Calculated properties

According to PET-MAD-S 1.6 (machine-learned potential), Y2PtAl [Amm2] has an enthalpy of formation of -0.90 eV atom⁻¹.
According to DFT-PBEsol, Li3PTe4 [P-43m] has a cell volume per atom of 38.2 Å³/atom.
According to DFT-r2SCAN, Mg4Co [I4/m] has a DOS near EF (about ±0.2 eV) of 0.312 states/eV per atom.
At the rev-vdW-DF2 level, Ga2Si2O7 [C2/m] shows a calculated energy gap of 3.57 eV.
At the DFT-r2SCAN level, Zn6Te5O [Pm] shows a min. optical phonon freq. at Γ (imag. as negative) of -182.2 cm⁻¹.
According to DFT-PBEsol, hexagonal zinc telluride [P63mc] (+3% biaxial strain in the (11-20) plane) has an energy relative to the unstrained structure of 14.57 meV atom⁻¹ and a mean in-plane stress σ∥ (positive = tensile) of 2.724 GPa.
According to rMS-RPBEl, MgGa2SeS2Te [P1] has a cell volume per atom of 26.6 Å³/atom.
According to DFT-r2SCAN, CuAl2-type iron digermanide (-1.6% uniaxial strain along [001]) has an a of 5.941 Å, a c-axis length of 4.830 Å, a mass density of 7.835 g/cm^3, a nearest-neighbor distance averaged over all atoms of 2.506 Å, a shortest Fe–neighbor distance in the first coordination shell of 2.415 Å and a maximum first-shell Fe–neighbour separation r_max of 2.552 Å. In experiments on unstrained FeGe2 (Fe2B type, I4/mcm), a = 5.899, c = 4.991 Å. In experiments on unstrained FeGe2 (tetragonal, I4/mcm), the density is 7.7 g/cm³.
According to DFT-r2SCAN, ordered Cd0.25Zn0.75O [Amm2] has a mh* (harmonic average over directions) of 0.412 m0.
At the DFT-HSE06 level, MnAg2 [P4/nmm] (remark: not the ground state; doubtful) shows a cell volume per atom of 17.8 Å³/atom.
According to DFT-r2SCAN, V2Ru3Cu [P4/mmm] has a resistivity ρ at 300 K of 15.3 μΩ·cm.
At the DFT-r2SCAN level, Y3AlSb4 [R3m] (remark: doubtful) shows a mh* (harmonic average over directions) of 0.336 m0.
At the DFT-r2SCAN level, CdPb5Se6 [C2/m] (remark: doubtful) shows an average ε∞ of 15.36 and a directionally averaged long-wavelength refractive index of 3.919.
At the DFT-r2SCAN level, TiMoGe4 [C2/m] (on the lattice of VMoGe4) shows a nearest-neighbor distance averaged over all atoms of 2.673 Å and an average distance from the Ti site to its 10 nearest neighbors of 2.706 Å.
According to vdW-DF-cx, LiO8 [F222] has a DOS near EF (about ±0.2 eV) of 0.284 states/eV per atom.
At the DFT-PBEsol level, Pb6S5Se [C2/m] shows a cell volume per atom of 26.2 Å³/atom.